Computed values

Hf3PtSi4 (Pm), on the lattice of Ti3PtSi4
functional: PBEsol
mean NN distance: 2.455 Å
mean Hf-site bond distance (CN = 7): 2.620 Å

Si2CN4 (Aea2), -1.2% biaxial strain in the (001) plane
functional: GFN1-xTB (tight binding)
calculated energy band gap: 3.90 eV

ordered Ti0.75Zr0.25O2 (Pmm2)
functional: PBE
calculated minimum vertical band gap: 2.979 eV

CaTlGaN2 (Cm)
functional: PET-OMat-S (machine-learned potential)
mean atomic volume: 15.6 Å3/atom

Na2MoO3 (C2/m)
functional: PET-OMat-S (machine-learned potential)
remark: doubtful: it relaxed to a cell whose proportions differ from the given one's by over 8%
lowest q = 0 optical phonon frequency ν_opt (minus sign if imaginary): -425.6 cm^-1

Sr2HfTiO6 (Amm2), -1% biaxial strain in the (001) plane
functional: revPBE
remark: doubtful
effective mass of electrons: 2.70 m0

InGaAlN3 (P63mc)
functional: PET-OMat-S (machine-learned potential)
remark: without LO-TO splitting
highest optical phonon frequency at Γ: 744 cm^-1

AlCu (P-6m2), +1% uniaxial strain along [1-100]
functional: EAM (force field)
strain energy: 0.503 meV per atom
uniaxial normal stress (compression negative): 1.213 GPa

ZrSnSe4 (P-3m1), on the lattice of VSnSe4
functional: LDA
DOS near EF (about ±0.2 eV): 0.173 states/eV per atom

SnGeTi2O8 (P3), at 6 GPa
functional: PBEsol+U
effective mass of electrons: 1.20 m0

Ge5Si9 (R3m)
functional: PET-OMAD-S (machine-learned potential)
mean atomic volume: 20.9 Å3/atom

AuBr (gold(I) bromide) (P42/ncm), +2.4% biaxial strain in the (001) plane
functional: PBE
effective mass of electrons: 0.95 m0